Computed values

formula, case, theory, remark, segregation energy vs. lowest-energy bulk site in Mo (E_seg < 0: bound) [eV]
"interstitial C impurity in the Σ23 (5 -14 3)/(-5 -13 6) asymmetric boundary of bcc Mo, misorientation angle 40.5°", "MLFF-screened site, rank 78 out of 82 counting from the most stable, areal solute concentration 0.66 atoms/nm²", r²SCAN, not checked against measurements, -0.16